At the r2SCAN level, Y6RuO12 (R-3) shows a net magnetization of 0.091 T.
According to r2SCAN, CoFe₂Se₄ (Cm, No. 8) has a net magnetization of 0.097 T and a P(E_F) of 70 %.
At the r2SCAN level, Fe₈GaGe₂ (Immm, No. 71) shows a net magnetization of 1.66 T and a P(E_F) of -10 %.
At the r²SCAN+U level, MnTi₃Sb₂(PO₄)₆ (P1, No. 1) shows a net magnetization of 0.072 T.
At the r2SCAN level, K₆NaF₈ (P3̄1m, No. 162) shows a net magnetization of 0.043 T and a P(E_F) of -100 %.
According to r2SCAN, MgTi₅Co₆ (Immm, No. 71) has a net magnetization of 0.29 T and a P(E_F) of 79 %.
According to r2SCAN, CaY₂Au (Cmcm, No. 63) has a net magnetization of 0.099 T and a P(E_F) of 3 %.
At the r²SCAN+U level, Ba2PdPuO6 (R-3) shows a net magnetization of 0.32 T.